Simulation summary

[r2SCAN+rVV10//rev-vdW-DF2] Cl transfer from adsorbed Al(acac)Cl to the Al/Ir-terminated IrAl(110) surface to leave adsorbed Al(acac), acac: acetylacetonate (remark: this method puts whole depositions too far uphill): reaction energy relative to isolated adsorbed species, without coadsorbate interactions = 0.57 eV
[r²SCAN] N on O's site in amorphous InGaZnO4, at an O site originally bonded to Zn at 1.91 Å, In at 2.09 Å, In at 2.18 Å, In at 2.27 Å (remark: a learned potential made the glass; not checked against measurements, and a related check on crystals missed; the RPA puts such levels lower in energy; one site in one model): charge-state transition level (+/-) under the CBM = 1.28 eV